HfNbN2 (No. 187) | PBEsol | E_f: -1.46 eV per atom
SrSnBr4 (P4/nmm) | rev-vdW-DF2 | E_f: -1.58 eV per atom
Sr2ZrNbO6 (P4/mmm) | PBE | E_f: -3.01 eV per atom
NaLaHf2O6 (Amm2) | MS2 (remark: doubtful: it includes the strain energy of another functional's geometry) | E_f: -3.24 eV per atom
ordered In0.5Ga0.5Te (No. 123) | PW91 | E_f: -0.27 eV per atom
Cu3In2AlO6 (No. 12) | PBEsol | E_f: -1.43 eV per atom
Zn2NbAsO7 (C2/m) | PBEsol | E_f: -1.81 eV per atom
PbGeSTe (No. 160) | WC | E_f: -0.30 eV per atom
EuPd2Si (Pnma) | PBE+U | E_f: -0.75 eV per atom
Ca2TiMoO6 (I4/m) | PBE | E_f: -2.75 eV per atom
ordered Zr0.25Ti0.75N (No. 74) | PBEsol | E_f: -1.90 eV per atom
Hf2CSn MAX phase (P63/mmc) | PBE | E_f: -0.80 eV per atom
TiTa2CN2 (No. 164) | PBE (remark: doubtful: it includes the strain energy of another functional's geometry) | E_f: -1.08 eV per atom
Bi3ScO6 (No. 156) | PBE (remark: doubtful: it includes the strain energy of another functional's geometry) | E_f: -1.45 eV per atom
ordered Ru3Ge0.5Si0.5 (No. 123) | RPBE (remark: doubtful: it includes the strain energy of another functional's geometry) | E_f: 0.15 eV per atom
anatase-type zirconium dioxide | PBE | E_f: -3.43 eV per atom; vs lab value: ZrO2 (phase not stated): formation enthalpy -3.78 eV/atom (298 K)